Computed values

Crystal  Case  Theory  Remark  Reverse barrier height, Eb,rev, from products at infinite separation on the surface [eV]
the reaction SiH3Cl* → SiH3* + Cl* on Si-terminated C54-TiSi2(111) precovered with 5.9 I per nm²  1.36 nm² cell  rev-vdW-DF2  this method missed its lab check on clean surfaces' barriers; the surface itself rearranges; the layer has a lower arrangement that the search missed; the path may rise further; only an estimate, as no saddle converged  0.94